First-principles data

When Ag_Zr (6-fold site) in hexagonal ZrO (1 of 18 replaced) is calculated with hybrid DFT (HSE06), the energy of substitution is 5.32 eV.

When a sheet of tetragonal BiOCl (space group P4/nmm) (2 layers) is calculated with rev-vdW-DF2, the direction-averaged hole mass mh (harmonic mean) is 0.761 mₑ.

We ran HSE12s on monoclinic Mg₂B (space group C2/m) and found that its mean density of states in a window of roughly ±0.2 eV centred on EF is 0.276 states/eV per atom.

When orthorhombic In₆Au₃Ba₃SiGe₂ (space group Fmm2) is calculated with DFT (PBEsol), the mean density of states in a window of roughly ±0.4 eV centred on EF is 0.361 states/eV per atom and the mixing energy relative to BaAuIn₂Ge and BaAuIn₂Si in the I4mm structure is 0.157 meV/atom.

We ran DFT (r2SCAN) on a (100)-oriented surface of tetragonal AuPdLaGe₂ (space group P4/nmm) (film 8.8 angstroms in thickness) and found that its mean nearest-neighbour distance is 2.668 Å, its slab thickness between the outermost nuclei is 6.840 Å and its shortest interatomic distance d_min is 2.459 Å.

When SnGe4SSe4 (space group R3m) is calculated with hybrid DFT (HSE06), the calculated band gap is 0.59 eV.

We ran DFT (r2SCAN) on a (101̄0)-oriented surface of hexagonal Ag₂LaMg (space group P6₃/mmc) (film 4.2 angstroms in thickness) and found that its mean nearest-neighbour distance is 2.907 Å, its slab thickness between the outermost nuclei is 2.614 Å and its shortest interatomic distance d_min is 2.873 Å.

We ran hybrid DFT (HSE06) on neutral V_Zr (3-fold site) in Zr₃C₂Sn MAX phase (relative to the pure elements, supercell of 36 atoms) (remark: doubtful: it includes the strain energy of another functional's geometry) and found that its E_form is 5.30 eV.

We ran hybrid DFT (HSE06) on Ni_B in zinc blende BN (1 of 27 replaced) and found that its calculated energy gap between occupied and unoccupied states is 2.268 eV, its total spin moment ms of the cell is 3 μB and its highest spin moment of any atom is 1.805 μB.

When tetragonal Ni₂DyP₂ (space group I4/mmm) is calculated with rev-vdW-DF2+U+SOC, the mean density of states in a window of roughly ±0.2 eV centred on EF is 0.301 states/eV per atom, the highest spin moment of any atom is 4.875 μB and the maximum on-site orbital magnetic moment (absolute value) is 2.184 μB.

We ran r2SCAN+D3(BJ) on orthorhombic ordered CdS₀.₅Te₀.₅ (space group Pmn2₁) and found that its cell volume per atom is 29.4 A^3/atom.

When a (100)-oriented surface of tetragonal Si₄CGe₃ (space group I4̄2m) (film 10.5 angstroms in thickness) is calculated with hybrid DFT (HSE06), the calculated band gap is 0.55 eV.

When monoclinic HgCd₂ZnLa₄Si₄ (space group C2) is calculated with DFT (PBEsol), the ΔHf is -0.57 eV/atom.

We ran DFT (PBEsol) on Cd substituting for Ga (site 2 of 2) in AgGa2Se4 (space group I-4) (1 in 10) and found that its mean density of states in a window of roughly ±0.4 eV centred on EF is 0.634 states/eV per atom.

When a (001)-oriented surface of tetragonal Au₂VNb₂ (space group I4/mmm) (film 15.2 angstroms in thickness) is calculated with hybrid DFT (HSE06), the E_vac − EF is 4.76 eV.

When rhombohedral Mo₄Nb₃ (space group R3̄) is calculated with rMS-RPBEl, the mean density of states in a window of roughly ±0.4 eV centred on EF is 0.618 states/eV per atom.